Computed values

With r2SCAN+rVV10, we obtain for La4CoSb2 in I4/mmm a colour CIELAB (L*) of 69, a colour CIELAB (a*) of 1, a colour CIELAB (b*) of 0.00 and a colour CIELAB (C*) of 1.
With r²SCAN, we obtain for orthorhombic Ti5Rh6Pd in No. 71 a colour CIELAB (L*) of 78, a colour CIELAB (a*) of 2, a colour CIELAB (b*) of -3 and a colour CIELAB (C*) of 4.